compound, symmetry, functional, HSE06 electronic dielectric constant
tetragonal Cl5 Cs1 Hg2, I4/mcm, "HSE06, on the structure from r2SCAN+rVV10", 2.90
trigonal O2 Sr1 Tl2, P-3m1, "HSE06, on the structure from r2SCAN", 5.85